r²SCAN+rVV10 run on Al2InAs3 (aluminum indium arsenide) (Cmc2_1, #36) finished: theoretical band gap E_g = 1.78 eV
PBEsol run on Cs4KCuO2S (P4/mmm, #123) finished: theoretical band gap E_g = 0.88 eV